Simulation summary

At the Boltzmann equation in r2SCAN level, Ag2Ga2SeS3 (C2) (temperature: 400) shows an average lattice thermal conductivity at 400 K from the Boltzmann transport equation with r2SCAN of 0.61 W/mK, a lattice thermal conductivity along the least conductive direction at 400 K (BTE, r2SCAN) of 0.55 W/mK, a κ_ph anisotropy ratio (max/min, 400 K, r2SCAN-BTE) of 1.20, an average phonon broadening relative to mode frequency at 400 K from the BTE with the r2SCAN functional of 5.51 % and a Wigner coherence term as a fraction of the total lattice thermal conductivity at 400 K (r2SCAN, Boltzmann transport) of 23.62 %.